{"compound": "51R-SiC", "space_group": "No. 160", "method": "HSE06", "calculated Eg^dir [eV]": 4.17, "calculated energy gap including spin-orbit interaction [eV]": 2.92, "measured": "SiC (3C, F-43m): smallest direct gap = 6.0 eV (298 K); SiC (phase not stated): band gap = 2.86 eV (single crystal, 300 K, optical absorption)"}
{"compound": "La3DyO6", "space_group": "No. 148", "method": "HSE06", "remark": "4f levels left out", "calculated Eg^dir [eV]": 5.34}
{"compound": "Sn2MoO6", "space_group": "No. 150", "method": "HSE06", "calculated Eg^dir [eV]": 1.64}
{"compound": "C16H12FIO2S", "space_group": "P-1", "method": "HSE06", "calculated Eg^dir [eV]": 4.23, "calculated energy gap including spin-orbit interaction [eV]": 4.22, "calculated SOC-corrected minimum direct gap [eV]": 4.22}